DFT results

Zn4CdS4Se [I-4] by SevenNet-0+D3(BJ) (machine-learned potential) -> second-order elastic constant C44 34.72 GPa, maximum zone-centre phonon frequency ω_max of the modelled cell 290.9 cm-1, E_mix (ref. Cd5S4Se and Zn5S4Se, both I-4) 5.119 meV atom⁻¹, Poisson's ratio from the Hill-averaged bulk and shear moduli 0.343, polycrystalline longitudinal sound velocity 4.750 km s⁻¹, polycrystalline transverse sound velocity 2.321 km s⁻¹